DFT results

Within rev-vdW-DF2//r2SCAN+rVV10, MoOF4 adsorbed on Co(0001) (clean surface) (cell footprint 0.84 nm²) (remark: this method missed its lab check on desorption; the adsorbed molecule has a nearly broken bond) is found to have a molecular adsorption energy (negative if bound) of -1.09 eV. a free pair of neutral chlorine and lead atoms (lowest-energy electronic state found) was studied in scalar-relativistic r2SCAN, where its highest occupied orbital energy (0.3 Å apart) equals -2.78 eV, its highest occupied orbital energy (0.35 Å apart) equals -2.74 eV, its highest occupied orbital energy (0.4 Å apart) equals -3.32 eV, its highest occupied orbital energy (0.45 Å apart) equals -2.40 eV, its highest occupied orbital energy (0.5 Å apart) equals -2.25 eV and its highest occupied orbital energy (0.6 Å apart) equals -3.51 eV. Within RPBE-D3//r2SCAN+rVV10, an amorphous Si2N2O surface (NH2: 1.7 nm⁻², OH: 3.4 nm⁻², NH: 3.4 nm⁻²) with adsorbed HBr (0.85 intact molecules per nm²) (remark: not checked against measurements; one small patch, and a learned potential made the glass; the surface is metastable, as it has a lower form; at best metastable, as a reacted form is lower in r2SCAN+rVV10) is found to have an adsorption energy (negative if bound) of -0.45 eV. Within LAK ΔSCF on r2SCAN geometries, an O atom (bonded to 1 Ti at 1.87 Å and 2 Hf at 2.18 to 2.20 Å; 2.8 Å from the defect's centre; 2.1 Å into the amorphous HfO2 from the electrode's outer plane) at Cl on N's site (in the electrode's outer plane) in a stack of sandwich of non-crystalline HfO2 between TiN(001) slabs (oxygen content raised by 5.2 atoms per nm²) (remark: atoms' shifts narrowly missed their lab check; one small model of the interface; the stack has a lower, rebuilt form; includes a wider rearrangement of the stack; atoms move off their sites; the shift's zero is unsure by a few tenths of an eV) is found to have a core-level O 1s binding-energy shift (relative to the mean line 3 to 5.5 Å from the metal in the amorphous HfO2 without the defect) of 0.20 eV. Within PBEsol on r2SCAN+rVV10 geometries, a free-standing (11-20) film of 6 cation layers cut from α (corundum, R-3c) Al2O3 (indexed on a 4.8 × 4.8 × 13.0 Å cell, in-plane lattice relaxed, with areas as cut, bare) (remark: not checked against measurements) is found to have a surface energy (mean of both faces) of 2.15 J/m², an energy relative to the bulk α (corundum, R-3c) phase of 398.0 meV per cation and a magnitude of the difference between its faces' vacuum levels of 0.00 eV. Interstitial O next to interstitial O in α-quartz SiO2 (P3221) (charge +1, C1 but nearly C2 symmetry, local vibrational mode: the only one, mainly a stretch of O-O) was studied in PBEsol at r2SCAN's lattice (remark: its lab check passed, but had no case like this), where its harmonic wavenumber equals 1666 cm-1. Within DFT (r2SCAN), Mg on W's site in WO3 (P21/c) (remark: this charge state isn't settled) is found to have a Bader charge of the Mg atom (defect charge +2) of 1.77 e, a Bader charge of the Mg atom (defect charge +1) of 1.77 e, a Bader charge of the Mg atom (defect charge -1) of 1.78 e and a Bader charge of the Mg atom (defect charge -4) of 1.77 e. Substitutional Cl on the S site in 2H-WS2 (P63/mmc, hexagonal) (atoms exchanged with reservoirs of the pure elements) was studied in hybrid DFT (HSE06) (remark: not checked against measurements), where its formation energy with Fermi level in mid gap equals 1.55 eV, its most stable charge with Fermi level in mid gap equals 1 e, its formation energy with Fermi level at valence band top (charge +1) equals 0.76 eV, its formation energy with Fermi level at valence band top (charge 0) equals 1.81 eV and its formation energy with Fermi level at valence band top (charge -1) equals 3.38 eV. An inhibitor layer of hexamethyldisilazane (bound by SiMe3(NHSiMe3) → Si2C6H18N* + ½ H2) on Ru(0001) (clean surface) (cell footprint 1.57 nm²) was studied in r2SCAN+rVV10 (remark: this method missed its lab check on layers' densities and losses; its electronic state is in doubt), where its reaction energy per added molecule (from 1.9 to 2.5 per nm²) equals -0.47 eV. Within HSE06 on r2SCAN geometries, an O atom (bonded to 2 In and 1 Ga at 1.89 to 2.15 Å) in amorphous InGaZnO4 with a low mass density of 4.75 g cm⁻³ (quenched, defect-free, sample ID 6) (remark: such values missed their lab check; a learned potential made the glass) is found to have a quadrupole coupling C_Q of ¹⁷O of 5.63 MHz. The reaction Ru(tmm)(CO)3 → Ru(tmm)(CO)2* + CO (Ru(tmm)(CO)3 = tricarbonyl(trimethylenemethane)ruthenium) at a full inhibitor layer of aniline (bound by aniline + OH* → C6H6N* + H2O; 3.9 per nm²), less one molecule per cell, on a-Ta2O5 slab with 4.7 surface OH per nm² (cell footprint 1.27 nm², gas pressure set to 10 Pa) was studied in transition-state theory on optB88-vdW//r2SCAN+rVV10 (remark: not checked against measurements; one patch of a glass that a learned potential made; the slab has a lower form; with estimated vibrations), where its log10 of the rate constant of the reaction from the adsorbed state in s⁻¹ (250 °C) equals -4.8. the breaking of the Ga-P bond in a cluster model of GaP, Ga(OH)2(H2O)-PH2, on reaction with HCl in the aqueous phase (pathway with the new ligand coordinating to the metal first, 3 additional explicit waters, preformed etchant complex at 1 mol/L) was studied in LC-ωPBE-D3(BJ)/SMD//B3LYP-D4 (remark: this method missed its lab check; the vibrations don't confirm a saddle; includes the metal's uptake of water; the metal may hold too few waters), where its Gibbs energy of the first transition state relative to the separated reactants (Ga-Cl forms, 25 °C) equals -9.0 kJ/mol. The Ti_Mo-O_i pair in Mo (Im-3m, cubic) (cell with 108 lattice sites, defect–defect distance 1.87 Å, 4 bridging host atoms, O 5-fold coordinated to Mo) was studied in DFT (r2SCAN), where its shortest O-Mo distance equals 1.95 Å. Si(NH2)3(NHSiF3) + H3PO4 → SiF3(NH2) + Si(NH2)3(OP(O)(OH)2) in aqueous solution (1 M undissociated species in pure water, implicit solvent only) was studied in ωB97M-V/SMD//B3LYP-D4 (remark: checked against only a few measurements), where its Gibbs energy of reaction at 25 °C equals -73.4 kJ/mol and its electronic energy of reaction equals -79.3 kJ/mol. the gas-phase dissociative electron attachment e⁻ + BCl3(NCMe) → BCl2(NCMe)⁻ + Cl (NCMe: acetonitrile) was studied in ωB97M-V//ωB97X-D3(BJ) (remark: not checked against measurements), where its thermochemical threshold energy at 0 K equals 2.11 eV. Within DFT (r2SCAN), Au diffusion by exchange with a vacancy in Mo2N (I41/amd, tetragonal) (substitutional on the Mo site, paired with V_Mo) (remark: this method missed its lab check; the host's order may not be its lowest; the perfect host can distort, which makes this less sure; may not be converged with the cell's size) is found to have an activation energy of diffusion at a fixed vacancy concentration of 2.48 eV. An In atom (bonded to 4 O; 2.52 Å from the defect) at interstitial H (charge -1; as H on metal; nearest metals Ga at 1.6 Å, In at 2.5 Å, Zn at 3.3 Å, Zn at 3.3 Å and In at 3.3 Å) in non-crystalline In–Ga–Zn oxide with [In]:[Ga]:[Zn] = 2:2:1 was studied in LAK on r2SCAN geometries (remark: such values missed their lab check, which had only other elements; a learned potential made the glass; usually not the lowest form at this charge; the sign means little, as η is near 1), where its quadrupole coupling C_Q of ¹¹⁵In equals -231 MHz. Hf0.5Zr0.5O2 in the polar orthorhombic Pca2_1 structure with La replacing 6.25% and Ge replacing 3.12% of the cations, charge-balanced by vacancies on 1.56% of the O sites (σ = 0, one Zr15Hf14La2GeO63 SQS supercell, coherent polarization reversal with polar/spacer layer exchange) was studied in DFT-LDA (remark: the same calculation in r2SCAN+rVV10 missed its lab check; includes an atom's hop to another site; real films switch at far lower fields), where its intrinsic coercive field from the path's steepest slope (forward) equals 15.1 MV/cm and its intrinsic coercive field from the path's steepest slope (backward) equals 8.1 MV/cm. CH2* → CH* + H* on the Si/Ti-terminated C54-TiSi2(131) surface (lattice parameters a < b < c) was studied in harmonic transition-state theory on RPBE//rev-vdW-DF2, where its log10 of the forward rate constant in s⁻¹ (200 °C) equals 5.4, its log10 of the forward rate constant in s⁻¹ (300 °C) equals 6.7, its log10 of the forward rate constant in s⁻¹ (400 °C) equals 7.7 and its log10 of the backward rate constant in s⁻¹ (300 °C, per site at unit coverages) equals 8.4. a free pair of neutral barium and mercury atoms (pair potential normalized to the Coulomb repulsion of the bare nuclei, lowest electronic state obtained) was studied in scalar-relativistic r2SCAN (remark: not checked against measurements), where its screening function (2.6 Å apart) equals 3.94e-05, its screening function (2.8 Å apart) equals 1.74e-05, its screening function (3 Å apart) equals 6.49e-06, its screening function (3.25 Å apart) equals 7.08e-07 and its screening function (3.5 Å apart) equals -5.53e-06. Within r2SCAN+rVV10 + spin-orbit coupling, free-standing BiOCl monolayer with C at the Cl site (remark: the same atoms are lower as another defect; such values missed their lab check) is found to have a transition level above valence band (+2/-2) of 2.35 eV, a transition level below conduction band (+2/-2) of 0.50 eV and a transition level relative to the vacuum level (+2/-2) of -5.39 eV. S on O's site in beta-Ga2O3 (C2/m) (threefold (two octahedral Ga neighbors) O site, neutral, 1e20 defects/cm³) was studied in PBEsol (partly with r2SCAN force constants) + T-matrix and Boltzmann transport (remark: the same calculation in r2SCAN missed its lab check; the longest shear waves are probably too slow), where its mean phonon-defect scattering rate from the force-constant change alone (1 THz) equals 0.074 ns⁻¹. Within DFT (r2SCAN), an In atom (bonded to 6 O; 3.52 Å from the defect) at an O vacancy (charge 0; the missing O was bonded to 2 In and 1 Zn; nearest metals Zn at 1.7 Å, In at 1.9 Å, In at 2.1 Å, In at 3.3 Å and Zn at 3.5 Å) in non-crystalline In–Ga–Zn oxide with [In]:[Ga]:[Zn] = 2:1:3 (remark: such values missed their lab check, which had only other elements; a learned potential made the glass; it may ionize in a larger cell) is found to have a quadrupole coupling C_Q of ¹¹⁵In of 144 MHz and a field-gradient asymmetry η of 0.79. Substitutional Y on the Ni site in orthorhombic NiSi (Pnma, orthorhombic) was studied in RPBE (remark: not checked against measurements), where its relaxation volume equals 23.1 Å³, its slope of the formation energy with tensile biaxial strain in the (001) plane equals -105 meV/% and its slope of the formation energy with tensile strain under uniaxial stress along [100] equals -20 meV/%. One impact of a neutral 25 eV Ar atom on Cl-terminated Si0.5Ge0.5(100)-(2×1) (one Cl per dimer atom) (incident along the normal, aimed at a point 0.1 Å from the highest atom, which is Cl, on a line that passes 0.10 Å from Cl 2.0 Å above the top and 0.75 Å from Ge at the top, slab at 0 K, at the moment of the greatest force on the projectile) was studied in RPBE on r2SCAN geometries (remark: not checked against measurements; one trajectory, not a mean), where its potential energy (relative to the slab at rest and the projectile far away) equals 14.20 eV. Within PBE0-D3(BJ), the gas-phase reaction Y(OiPr)3 + NH3 → Y(NH2)(OiPr)2 + iPrOH (remark: not checked against measurements; the saddle lies below the separated products; the reactants first form a complex; the barrier from the reactants' complex may be much higher) is found to have an activation enthalpy at 298 K (one step, from separated reactants) of -36.2 kJ/mol and an activation entropy at 298 K and 1 bar (one step, from separated reactants) of -179 J/(mol K). Within RPBE//r2SCAN+rVV10, the bare (110) facet of RuAl (simulation cell with a 1.00 nm² cross-section parallel to the surface) (remark: r2SCAN+rVV10's magnetism here may be an artefact) is found to have a work function of 4.58 eV. the gas-phase reaction InH2F → InHF + H was studied in a collision-limit estimate on r2SCAN-D4//PBE0-D3(BJ) (remark: not checked against measurements), where its log10 of an upper bound on the high-pressure rate constant in s⁻¹ (200 °C) equals -13.8, its log10 of an upper bound on the high-pressure rate constant in s⁻¹ (300 °C) equals -8.4 and its log10 of an upper bound on the high-pressure rate constant in s⁻¹ (400 °C) equals -4.7. Within transition-state theory on optB88-vdW//r2SCAN+rVV10, the reaction [C2F3O2]* + HfCp(NMe2)3 → NMe2* + [C2F3O2]Hf(C5H5)(NMe2)2* (HfCp(NMe2)3 = (cyclopentadienyl)tris(dimethylamido)hafnium) at a full inhibitor layer of CF3COOH (bound by CF3COOH → C2O2F3* + ½ H2; 6.1 per nm²) on Cu(111) (clean surface) (cell footprint 1.48 nm², gas pressure set to 10 Pa) (remark: not checked against measurements; a surface atom is drawn up, over an unknown barrier; an unconfirmed saddle; its electronic state is in doubt; the adsorbed precursor is ionized, so this holds only at about one per cell; the product can fall back, so it assumes a further step that takes 1 s; with estimated vibrations) is found to have a log10 of the net rate per site in s⁻¹, ignoring competing reactions (150 °C) of -14.4, a log10 of the net rate per site in s⁻¹, ignoring competing reactions (250 °C) of -14.4 and a log10 of the net rate per site in s⁻¹, ignoring competing reactions (350 °C) of -14.6. Within ωB97M-V//r2SCAN+rVV10, the ligand transfer F* + AlCl(CH3)2 → Cl* + AlF(CH3)2, which hands Cl to the added Hf atom (originally bonded to 6 F) on HfF4(100) surface with one added formula unit of HfF4 (simulation cell with a 1.52 nm² cross-section parallel to the surface) (remark: r2SCAN+rVV10 missed its lab check on barriers; a barrierless path may exist; a higher saddle may lie on the way; a lower path may exist) is found to have an activation barrier (from the adsorbed state) of 0.31 eV, a transition-state energy (relative to the separated reactants) of -1.38 eV, a reverse barrier (from the adsorbed products) of 0.53 eV and an overall barrier (largest rise from any state to a later one, desorption included) of 1.94 eV. polar orthorhombic (Pca21) ZrO2 with Ge on 6.25% of the cation sites, with the dopants filling adjacent cation planes in turn, normal to the polar phase's c axis (stress-free, Zr30Ge2O64 cell, single domain, axis 1 the long one and 3 along the polarization as counted from fluorite) was studied in DFT-LDA (remark: not checked against measurements; uncertain, as one strain is very soft), where its piezoelectric constant d33 equals -2.8 pm/V, its piezoelectric constant d31 equals -1.9 pm/V, its piezoelectric constant d32 equals -4.1 pm/V, its piezoelectric constant d15 equals -5.5 pm/V and its piezoelectric constant d24 equals 13.8 pm/V. Within HSE06 on r2SCAN+rVV10 geometries, layered hexagonal (held flat) AlN with Ge on 12.5% of the cation sites and compensating vacancies on 4.17% of the cation sites (stress-free, one quasi-random Al40Ge6N48 cell) (remark: not checked against measurements) is found to have an energy relative to the wurtzite phase of 225.2 meV per formula unit.